* Ta2AlC (P6_3/mmc, #194), vacancy-assisted Li migration, on Al's site, paired with a vacancy of Al: DFT-r2SCAN (remark: this method missed its lab check) Ea for diffusion at constant cv 1.01 eV
* the aqueous cleavage of the Si-O bond of Si(OH)3-OSiH3 (a cluster model of SiO2) by H3PO4, 2 further explicit waters, etchant at 1 mol/L, associative path: PBE0-D3(BJ)/SMD//B3LYP-D4 (remark: this method missed its lab check; a structure keeps a stray imaginary mode) Gibbs free energy of the first transition state (Si-O bond formation) relative to the separated reactants at 25 °C 42.6 kJ/mol, Gibbs free energy change from the separated reactants to the second intermediate, an adduct, at 25 °C 57.3 kJ/mol
* reaction of GeHF3 with HF to form GeF4 and H2 in the gas phase: ωB97M-V//ωB97X-D3(BJ) ΔrH(298 K) -32.5 kJ/mol, ΔG_rxn (100 °C, 1 bar) -19.6 kJ/mol, ΔG_rxn (200 °C, 1 bar) -16.5 kJ/mol, ΔG_rxn (300 °C, 1 bar) -13.5 kJ/mol, ΔG_rxn (400 °C, 1 bar) -10.7 kJ/mol
* alpha-quartz SiO2, Ge incorporated on the Si sublattice adjacent to Cu in an interstitial position, charge +2, spin 1/2, about C1 symmetry, nucleus: O with 2 Si at 1.65 to 1.67 Å and 1 Cu at 2.24 Å, 2.24 Å from the atom with the most spin: r2SCAN on HSE06 geometries (remark: in a test radical the isotropic part was over 25% off the all-electron value) isotropic part of the ¹⁷O hyperfine tensor -22.9 MHz, electron–nuclear dipolar coupling constant T for ¹⁷O (A∥ = A_iso + 2T) -8.45 MHz
* outward diffusion of N at the Ru(10-10) surface, the most weakly bound atom of an adsorbed layer of 4.3 N atoms/nm² (3 per cell), with the others left on the surface, from its most stable site 2.15 to 4.3 Å deep to that up to 2.15 Å deep: BEEF-vdW + harmonic transition-state theory on rescaled rev-vdW-DF2 geometries and vibrations (remark: not checked against measurements) decadic logarithm of the 200 °C rate coefficient in s⁻¹ -0.2, decadic logarithm of the 300 °C rate coefficient in s⁻¹ 2.1, decadic logarithm of the 400 °C rate coefficient in s⁻¹ 3.7
* isolated Hf adatom on clean Ta-terminated θ-TaN(0001): RPBE (remark: the same calculation in r2SCAN+rVV10 missed its lab check on barriers) Ed (hopping, easiest direction) 0.225 eV
* c-Si, Au on a lattice site adjacent to Te on a lattice site, charge -1, atom: Si with 3 Si at 2.32 to 2.33 Å and 1 Au at 2.34 Å, 2.3 Å from the defect: r2SCAN ΔSCF (remark: such values missed their lab check; one k-point can split like atoms by about 0.3 eV; the frozen core may make Si's shifts 10 to 20% too large) EB(Si 2p) − EB(Si 2p, perfect crystal) -1.05 eV, initial-state Si 2p binding-energy shift with respect to the pristine crystal -1.01 eV, screening contribution to the Si 2p binding-energy shift with respect to the pristine crystal -0.04 eV
* amorphous In-Ga oxide (In:Ga = 1:5), O atom (bonded to 3 Ga; 2.86 Å from the defect) at an O vacancy holding one H (charge +1; as H on metal; the missing O was bonded to 3 Ga; nearest metals Ga at 1.8 Å, Ga at 1.9 Å, Ga at 2.2 Å, Ga at 3.6 Å and Ga at 3.8 Å): DFT-r2SCAN (remark: such values missed their lab check; a learned potential made the glass) C_Q (e²qQ/h) of ¹⁷O 5.88 MHz, EFG tensor asymmetry 0.30
* TaSi2 (P6_222, #180), freestanding 1.75 nm thick membrane with (0001) surface orientation, made, 8 atomic layers: DFT-r2SCAN relaxed interlayer distance between layers 1 and 2 from the top 2.210 angstrom, relaxed interlayer distance between layers 2 and 3 from the top 2.192 angstrom, relaxed interlayer distance between layers 3 and 4 from the top 2.189 angstrom
* ScAl (Pm-3m, #221), W incorporated on the Al sublattice, rich limits set by the pure elements or spontaneous vacancies, ignoring other compounds: optB86b-vdW on r2SCAN geometries (remark: not checked against measurements) dissolution energy of W from bulk W (Sc-rich) -0.38 eV, dissolution energy of W from bulk W (Al-rich) 0.57 eV
* CH3CH2I(a) → C2H5(a) + I(a) on the Cu(111) facet: rev-vdW-DF2 (remark: a structure isn't fully relaxed) C-I separation at the saddle point for the dissociating bond 3.60 angstrom, rigid-slab imaginary frequency at the first-order saddle point, given as a positive number 103 cm^-1, q_ads(TS), net Bader charge -0.21 e, zero-point energy correction to the forward activation energy -0.16 eV
* amorphous In-Ga-Zn-O (In:Ga:Zn = 1:3:2), Zn atom (bonded to 4 O; 2.23 Å from the defect) at an O vacancy (charge +2; the missing O was bonded to 2 In, 1 Ga and 1 Zn; nearest metals Zn at 2.2 Å, In at 2.3 Å, In at 2.3 Å, Ga at 2.9 Å and Ga at 3.2 Å): DFT-r2SCAN (remark: not checked against measurements; a learned potential made the glass; without the cell's charged background, about 0.2 eV higher per unit of positive charge; with the core hole its sign may differ) initial-state ΔBE(Zn 1s) vs. the Zn mean in the defect-free film 0.49 eV, initial-state chemical shift of the Zn 1s XPS binding energy from the same atom's defect-free value 0.35 eV
* bare wurtzite ZnO(10-10), Cl atom (in Cl2Ti; bonded to Ti, and to 2 Zn of the surface) of the adsorbed product of the step TiCl3* → TiCl2* + Cl* (earlier: TiCl4 dissociates at its bond to Cl), coverage 0.75 per nm²: PBEsol ΔSCF on r2SCAN+rVV10 geometries (remark: not checked against measurements; the product may have lower forms) Cl 2p3/2 binding energy shift relative to Cl bonded to Ti in gas-phase TiCl4 -1.42 eV
* a-GaZnO (Ga:Zn = 5:1), Ga atom (bonded to 4 O; 2.85 Å from the defect) at an O vacancy (charge +2; the missing O was bonded to 2 Ga and 1 Zn; nearest metals Zn at 2.1 Å, Ga at 2.4 Å, Ga at 2.6 Å, Ga at 2.9 Å and Ga at 3.2 Å): LAK on r2SCAN geometries (remark: such values missed their lab check; a learned potential made the glass) NQCC C_Q for Ga-71 24.1 MHz
* cubic GaAs, Si in an interstitial position, neutral: DFT-r2SCAN (remark: its structure depends on the supercell's size) d(Si–Ga) for the 3rd nearest Ga atom 2.43 angstrom, Si–Ga bond-stretching force constant k (3rd closest Ga atom) 6.2 eV/Å², 4th shortest Si–Ga interatomic distance 3.25 angstrom, k_stretch(Si–Ga) for the 4th nearest Ga 0.6 eV/Å²
* bare (111)-oriented platinum surface, ordered monolayer of the alkyne C14H26 (R-C≡CH → RCC* + ½ H2, R = dodecyl), 4.28 molecules per nm², 2 per cell: rev-vdW-DF2 (remark: this kind of calculation missed its lab check) film thickness from the topmost atom of the uncoated substrate to the topmost atom of the monolayer, ignoring hydrogen 13.7 angstrom
* wurtzite AlN, Y incorporated on the Al sublattice adjacent to a N monovacancy, charge -2, spin 1/2, about Cs symmetry, nucleus: Al with 3 N at 1.93 to 1.99 Å, 2.84 Å from the atom with the most spin, mean of 2 alike: PBEsol on HSE06 geometries (remark: the isotropic part lacks core polarization) isotropic component of the aluminum-27 hyperfine interaction 278 MHz, b(²⁷Al) = (A∥ − A_iso)/2 14.1 MHz
* monoclinic HfO2 (P21/c), La on Hf's site next to W on Hf's site, charge -2, spin 3/2, about C1 symmetry, nucleus: O with 1 Hf at 2.02 Å, 1 W at 2.03 Å and 1 La at 2.24 Å, 2.03 Å from the atom with the most spin: DFT-HSE06 ¹⁷O A-tensor eigenvalue of smallest magnitude 0.68 MHz, principal component of A(¹⁷O) with the second-largest magnitude -0.91 MHz, largest-magnitude principal value of the ¹⁷O hyperfine tensor 5.27 MHz, core contribution to the ¹⁷O Fermi contact term 1.73 MHz
* C-type Y2O3, Si incorporated on the Y sublattice adjacent to Zr incorporated on the Y sublattice, charge 0, on the Y site with 6 O at 2.25 to 2.33 Å, atom: O with 1 Zr at 2.06 Å and 2 Y at 2.18 to 2.20 Å, 2.1 Å from the defect: DFT-r2SCAN ground-state Bader charge of O -1.38 e, Bader charge difference Δq of O (defective minus pristine crystal) 0.09 e
* supported Ag_3 cluster on a single layer of MoSe2, unreacted with the surface: r2SCAN+rVV10 (remark: this method missed its lab check; the program warned about an electronic state) relative energy of the upright or heaped isomer with respect to the flat-lying isomer -0.21 eV
* amorphous HfO2/amorphous Al2O3 heterostructure, O atom (bonded to 3 Al at 1.77 to 1.83 Å; 2.3 Å from the defect's centre; 3.7 Å into the amorphous Al2O3 from the interface) at an O vacancy (charge 0; 3.1 Å into the amorphous Al2O3 from the interface) in a stack: r2SCAN ΔSCF on HSE06 geometries (remark: atoms' shifts narrowly missed their lab check; one small model of the interface) O 1s core-electron binding energy shift (ΔCEBE), zeroed at the interior average of the amorphous Al2O3 film without the defect 0.12 eV
* NbAs (I4_1md, #109), freestanding 1.73 nm thick membrane with (100) surface orientation, made, 10 atomic layers, 300 K, current along [010], by projection on atomic spheres: DFT-r2SCAN (remark: magnetic here, unlike the bulk, perhaps spuriously; functionals differ widely on its moments) G_layer/G_total (ballistic, layer 1 from the top, Nb/As) 19.3 %, G_layer/G_total (ballistic, layer 2 from the top, Nb/As) 10.2 %, G_layer/G_total (ballistic, layer 3 from the top, Nb/As) 8.9 %, G_layer/G_total (ballistic, layer 4 from the top, Nb/As) 5.6 %, G_layer/G_total (ballistic, layer 5 from the top, Nb/As) 6.0 %, G_layer/G_total (ballistic, layer 6 from the top, Nb/As) 6.0 %
* adsorbate-free GaP(110), etch step *GaCl2 + Cl2(g) → *GaCl2-Cl + Cl (on 1 P), where Cl is shared with Ga (Cl2 splitting its Cl-Cl bond; once the site has reacted with 2 Cl2), 1.25 nm² cell: RPBE//r2SCAN+rVV10 (remark: not checked against measurements) product energy relative to the separated reactants -2.24 eV
* an extra Ge atom in amorphous SiOCN with 11% H, charge +2, Fermi level at mid-gap, mean over cells' lowest sites: r2SCAN+rVV10 on r2SCAN geometries (remark: not checked against measurements; the glass is a bond-switching model) solution energy with respect to elemental bulk Ge 3.66 eV, solution energy relative to a free germanium atom -0.40 eV
* amorphous In-Ga-Zn-O (In:Ga:Zn = 10:1:1), H atom (of a hydroxyl; nearest O at 0.986 and 1.68 Å; its O has In at 2.13 Å (which has 5 O), In at 2.16 Å (6 O)) at interstitial H (charge -1; as a hydroxyl; nearest metals In at 2.4 Å, In at 2.5 Å, In at 2.7 Å, In at 2.9 Å and Ga at 3.2 Å): DFT-r2SCAN (remark: such values missed their lab check, which had only other elements; a learned potential made the glass; it may ionize in a larger cell; metals trap two of the electrons, and in HSE06 such forms are almost never as stable as charge +1; includes a lasting rearrangement of the glass) C_Q(²H) 0.227 MHz, EFG tensor asymmetry 0.08
* amorphous In-Ga oxide (In:Ga = 3:1), O atom (bonded to 2 In and 1 Ga; 3.73 Å from the defect) at interstitial H (charge +1; as a hydroxyl; nearest metals In at 2.7 Å, In at 2.7 Å, In at 2.8 Å, In at 2.9 Å and In at 3.0 Å): HSE06 on r2SCAN geometries (remark: such values missed their lab check; a learned potential made the glass; includes a lasting rearrangement of the glass) C_Q (e²qQ/h) of ¹⁷O 5.30 MHz
* Ge(111) with one H on each top Ge atom, etch step (*Ge)3GeI + I2(g) → (*Ge)2GeI2 + *GeI (I2 breaking the Ge-Ge back bond), 1.25 nm² cell: RPBE//r2SCAN+rVV10 (remark: r2SCAN+rVV10 missed its lab check on barriers; a lower path may exist; other bonds change too) reaction barrier with respect to the adsorbed reactant 2.23 eV, transition state energy with respect to the separated reactants 2.27 eV, maximum energy climb along the reaction path, from any state to a later one 2.27 eV
* interstitial hydrogen in low-density amorphous InGaZnO4 (5.53 g/cm³), 168-atom sample no. 4: r2SCAN + transition-state theory (remark: a learned potential made the glass; the activation energy is too high, to judge by measurements; corrected for the glass's own relaxation) log10 of the defect diffusion coefficient in cm²/s at 100 °C, with the Fermi level at the CBM and trapping at charge -1 -18.6, log10 of the defect diffusion coefficient in cm²/s at 200 °C, with the Fermi level at the CBM and trapping at charge -1 -15.0, log10 of the defect diffusion coefficient in cm²/s at 300 °C, with the Fermi level at the CBM and trapping at charge -1 -12.7, log10 of the defect diffusion coefficient in cm²/s at 400 °C, with the Fermi level at the CBM and trapping at charge -1 -11.1
* a-InZnO (In:Zn = 1:2), Zn atom (bonded to 4 O; to 5 O without the defect; 3.27 Å from the defect) at interstitial H (charge -1; as H on metal; nearest metals Zn at 1.6 Å, In at 2.2 Å, Zn at 2.4 Å, In at 3.1 Å and Zn at 3.1 Å): LAK on r2SCAN geometries (remark: such values missed their lab check; a learned potential made the glass; usually not the lowest form at this charge) ⁶⁷Zn C_Q 35.1 MHz
* m-ZrO2, Y incorporated on the Zr sublattice, charge +1, spin 1, about C1 symmetry, nucleus: O with 2 Zr at 2.17 to 2.20 Å and 1 Y at 2.37 Å, with the most spin: DFT-HSE06 (remark: a lower, rearranged state exists) ¹⁷O A-tensor eigenvalue of smallest magnitude 39.2 MHz, principal component of A(¹⁷O) with the second-largest magnitude 40.0 MHz, largest-magnitude principal value of the ¹⁷O hyperfine tensor -144 MHz, core contribution to the ¹⁷O Fermi contact term 52.0 MHz
* luzonite Ga3AlAs4 (P-43m), Ba on Al's site, an ordered alloy: DFT-r2SCAN dNN(Ba–As) at q = +1 2.86 angstrom, displacement of Ba from the lattice site in charge state +1 1.05 angstrom, dNN(Ba–As) at q = 0 2.94 angstrom, displacement of Ba from the lattice site in charge state 0 0.96 angstrom, dNN(Ba–As) at q = -1 2.96 angstrom, displacement of Ba from the lattice site in charge state -1 0.77 angstrom
* Al2O3 on As-terminated In0.5Ga0.5As(001), O vacancy (charge 0; 2.8 Å into the amorphous Al2O3 from the interface; nearest its centre are Al at 1.2 Å, Al at 1.8 Å and Al at 2.2 Å) in a stack: PBEsol on HSE06 geometries (remark: atoms' shifts narrowly missed their lab check; one small model of the interface; the alloy is an ordered stand-in) defect-induced O 1s XPS binding energy shift in the initial-state approximation for the one atom of the lower-valued of 2 types located 2.7 Å from the center of the defect -0.23 eV, defect-induced O 1s BE shift without final-state effects (one atom 2.7 Å from the defect center, higher signed value of the 2 site types there) 0.10 eV, O 1s ΔBE due to the defect (initial state, single atom, r = 2.8 Å from the defect centre) 0.10 eV, defect-induced O 1s XPS binding energy shift in the initial-state approximation for the one atom of the lower-valued of 2 types located 2.9 Å from the center of the defect -0.20 eV, defect-induced O 1s BE shift without final-state effects (one atom 2.9 Å from the defect center, higher signed value of the 2 site types there) 0.27 eV, Al 2p ΔBE due to the defect (initial state, single atom, r = 3.2 Å from the defect centre) 0.04 eV